First-principles data

| formula | space group | system | theory | calculated largest gap near E$_F$ [eV] | calculated energy of the lowest unoccupied state relative to the highest occupied state [eV] | experiment |
|---|---|---|---|---|---|---|
| zinc-blende InP | - | - | LDA | 0.433 | 0.433 | band gap 1.34 eV (298 K) |
| ScCu2InO4 | P-3m1 | - | LDA | 0.900 | 0.900 | - |
| SnWO5 | Cm | In substituting for Sn (site 2 of 3), 1 in 6 | r2SCAN | 1.627 | 0.503 | - |
| ordered Cd$_{0.8}$Hg$_{0.2}$S | Cm, no. 8 | neutral $\mathrm{v_{S}}$ defect (site 3 of 5), 30-atom cell | PBE | 0.622 | 0.622 | - |
| LaScNb$_2$O$_8$ | I$\bar{4}$, no. 82 | neutral $\mathrm{v_{O}}$ defect (site 2 of 2), 24-atom cell | PBE | 2.248 | 0.815 | - |
| WTe2 | - | sheet | HSEsol | 1.744 | 1.744 | - |
| stannite-type Cu$_2$CdSnSe$_4$ | - | neutral $\mathrm{v_{Sn}}$ defect, 32-atom cell | B3LYP | 0.250 | 0.000 | undoped Cu2CdSnSe4 (tetragonal, I-42m): band gap 0.96 eV |
| Sc$_2$GaN$_3$ | P$\bar{3}$m1, no. 164 | - | HSE06 | 1.900 | 1.900 | - |